{"compound": "Hf6C", "space_group": "P-31m", "method": "r²SCAN+SOC", "enthalpy of formation [eV/atom]": -0.30}
{"compound": "Pb3GeS4", "space_group": "Amm2", "method": "MACE-MPA-0 (machine-learned potential)", "lowest optical phonon frequency at Γ (imaginary shown as negative) [cm^-1]": -106.1}
{"compound": "In2AlBAs4", "space_group": "Amm2", "method": "r2SCAN", "remark": "without LO-TO splitting", "highest phonon wavenumber at q = 0 (without LO–TO splitting) [cm^-1]": 521}
{"compound": "V₂NSb", "space_group": "P6₃/mmc", "system": "on the lattice of V2NAs", "method": "LDA", "theoretical band gap [eV]": 0.00}